{"compound": "As1 Ni2 Si1", "space_group": "Pbca", "method": "DFT-r2SCAN", "Vzz at the Si nucleus [×10²¹ V/m²]": 2.15, "ηQ(Si)": 0.92, "Vzz at the As nucleus [×10²¹ V/m²]": 11.8, "ηQ(As)": 0.94, "absolute value of the nuclear quadrupole coupling constant of arsenic [MHz]": 88.5, "highest NQR transition frequency for As [MHz]": 50.3}
{"compound": "Fe2 La6 Zn1", "space_group": "Immm", "method": "DFT-r2SCAN", "5d-projected local density of states at the Fermi level per eV per lanthanum atom": 0.72, "4f-projected local density of states at the Fermi level per eV per lanthanum atom": 0.092, "3d-projected local density of states at the Fermi level per eV per iron atom": 0.60, "3d-projected local density of states at the Fermi level per eV per zinc atom": 0.010}